Calculated properties

m-HfO2(-111) chlorinated to 9.2 Cl per nm², reaction Hf(TMEDA)* + 4 Cl* → Hf vacancy + HfCl4(TMEDA)(g) (TMEDA = tetramethylethylenediamine) at a top Hf atom (originally bonded to 4 O and 3 Cl), 1.31 nm² supercell
functional: RPBE//r2SCAN+rVV10
remark: not checked against measurements; includes the strain of a crowded layer; may include a rearrangement of the surface
energy cost of releasing the etch product from the surface into the gas phase: -0.14 eV

ScF3(100) at its fivefold site, reaction Sc(OCH3)3* → Sc vacancy + Sc(OCH3)3(g) at a top Sc atom (originally bonded to 5 F), 1.62 nm² supercell
functional: HSE06-D3(BJ)//r2SCAN+rVV10
remark: not checked against measurements; a state may be metastable; the vacancy's form may be peculiar to r2SCAN+rVV10
energy cost of releasing the etch product from the surface into the gas phase: 5.45 eV

β-ZrF4 (-111) facet, reaction Zr(NMe2)* + 3 F* → Zr vacancy + ZrF3(NMe2)(g) at a top Zr atom (originally bonded to 6 F), 1.80 nm² supercell
functional: ωB97M-V//r2SCAN+rVV10
remark: not checked against measurements
energy cost of releasing the etch product from the surface into the gas phase: 3.07 eV

α-AlF3(01-12) with one added AlF3 unit, reaction Al(py)2* + 3 F* → AlF3(py)2(g) (py = pyridine) at the added Al atom (originally bonded to 5 F), 1.92 nm² cell
functional: HSE06-D3(BJ)//r2SCAN+rVV10
remark: not checked against measurements; a state may be metastable; crowded by its periodic images
energy cost of releasing the etch product from the surface into the gas phase: 3.52 eV

InF3(01-12) surface, reaction In(CH3)* + 2 F* → In vacancy + InF2(CH3)(g) at a top In atom (originally bonded to 6 F), 1.17 nm² supercell
functional: RPBE//r2SCAN+rVV10
remark: not checked against measurements
energy cost of releasing the etch product from the surface into the gas phase: 2.31 eV

AgCl(100) surface, reaction Ag(NMe2)* → Ag vacancy + Ag(NMe2)(g) at a top Ag atom (originally bonded to 4 Cl), 1.81 nm² supercell
functional: r2SCAN+rVV10
remark: not checked against measurements; includes a rearrangement of the surface; the whole slab distorted, so it may not be the real surface
energy cost of releasing the etch product from the surface into the gas phase: 3.18 eV

fluorinated (-111) surface of monoclinic ZrO2 with 18.0 F atoms per nm², reaction Zr(acac)2* + 2 F* → Zr vacancy + ZrF2(acac)2(g) at a top Zr atom (originally bonded to already come out onto the surface, 6.4 Å from its site, and has 6 F), rebuilt surface geometry, in-plane cell area 1.33 nm²
functional: ωB97M-V//r2SCAN+rVV10
remark: not checked against measurements; crowded by its periodic images; includes a rearrangement of the surface; the surface has many rebuilt forms, and lower ones may exist; the surface is metastable, as it has a lower form
energy cost of releasing the etch product from the surface into the gas phase: 3.80 eV

SnF4(001), reaction Sn(PMe3)* + 4 F* → Sn vacancy + SnF4(PMe3)(g) at a top Sn atom (originally bonded to 6 F), 1.65 nm² cell
functional: ωB97M-V//r2SCAN+rVV10
remark: not checked against measurements; a state may be metastable
energy cost of releasing the etch product from the surface into the gas phase: 5.31 eV

SrF2(111) surface, reaction Sr(CH3)* + F* → Sr vacancy + SrF(CH3)(g) at a top Sr atom (originally bonded to 7 F), 1.29 nm² supercell
functional: RPBE//r2SCAN+rVV10
remark: not checked against measurements
energy cost of releasing the etch product from the surface into the gas phase: 4.49 eV

LaCl3(10-10), reaction La(NH3)2* + 3 Cl* → La vacancy + LaCl3(NH3)2(g) at a top La atom (originally bonded to 8 Cl), 1.96 nm² cell
functional: rev-vdW-DF2//r2SCAN+rVV10
remark: not checked against measurements; a state may be metastable
energy cost of releasing the etch product from the surface into the gas phase: 4.01 eV

amorphous Al2O3 surface with an F coverage of 7.2 nm⁻², reaction Al(PMe3)2* + 3 F* → Al vacancy + AlF3(PMe3)2(g) at a top Al atom (originally bonded to 2 O and 2 F), 1.11 nm² supercell
functional: rev-vdW-DF2//r2SCAN+rVV10
remark: not checked against measurements; a state may be metastable; crowded by its periodic images; one patch of a glass that a learned potential made; the surface is metastable, as it has a lower form
energy cost of releasing the etch product from the surface into the gas phase: 2.40 eV

β-ZrF4(100) with one additional formula unit of ZrF4, reaction Zr(hfac)4* → Zr(hfac)4(g) at the added Zr atom (originally bonded to 6 F), 1.54 nm² supercell
functional: ωB97M-V//r2SCAN+rVV10
remark: not checked against measurements; a state may be metastable; crowded by its periodic images
energy cost of releasing the etch product from the surface into the gas phase: 2.24 eV